When Ru5GeSi4 in No. 123 is calculated with PET-OMAD-S (machine-learned potential), the c44 is 87.16 GPa, the ν (Hill average) is 0.309, the longitudinal wave velocity of the polycrystalline aggregate is 6.492 km s⁻¹, the vt (polycrystal) is 3.415 km s⁻¹ and the θD^el is 489.4 K.